Computed values

IrNi3 (space group Pm-3m)
functional: r2SCAN
450 nm reflectance: 71 %
550 nm reflectance: 68 %
633 nm reflectance: 70 %
650 nm reflectance: 70 %